free-standing HfO2 slab (parent phase: tetragonal P42/nmc, orientation: (101), cation layers: 5), indices for (a, b, c) = (3.6, 3.6, 5.2) Å, substitutional NH on O sites, 2 per 45 Å² on each side by one-shot HSE06 on r2SCAN+rVV10 orbitals and geometries (remark: not checked against measurements; it may have no barrier to the lower form; only metastable) → surface energy σ (mean of both faces, relative to the crystal and free NH3 and H2O at 0 K) 1.85 J m⁻², formation energy relative to bulk monoclinic P21/c and gas-phase NH3 and H2O at 0 K 671.2 meV per cation, surface functionalization energy per O replaced by NH (from the bare film, reactant NH3, byproduct H2O, negative if downhill) 0.901 eV
slab model of the orthorhombic Pbcn ZrO2 (100) surface (free-standing, 5 cation layers), indices in the a, b, c = 5.0, 5.6, 5.2 Å setting, adsorbate-free by LDA on r2SCAN+rVV10 geometries (remark: not checked against measurements; the Pbcn crystal isn't quite a minimum; it may have no barrier to the lower form; only metastable) → surface energy σ (mean of both faces) 2.00 J m⁻², relative energy ΔE referenced to monoclinic P21/c bulk 924.1 meV per cation, unsigned vacuum potential jump ΔV_vac between opposite faces 0.00 eV
unsupported (101) nanosheet comprising 4 cationic layers of orthorhombic Pca21-Hf0.5Zr0.5O2, polar c axis, layer-by-layer Hf/Zr ordering, coverage of 3 H2O on each face with 1 H⁺ relocated from the positive to the negative face, both per 37 Å² by PBEsol on r2SCAN+rVV10 geometries (remark: not checked against measurements) → surface energy σ (mean of both faces, relative to the crystal and free H2O at 0 K) -0.18 J m⁻², E − E_ref (ref.: bulk monoclinic P21/c with isolated H2O at 0 K) -46.9 meV per cation, polymorph energy of the bulk from which the slab was cut, measured from the monoclinic (P21/c) bulk 55.2 meV per cation, reaction energy ΔE_rxn for H2O uptake (per cell, bare-film reference, negative if downhill) -8.655 eV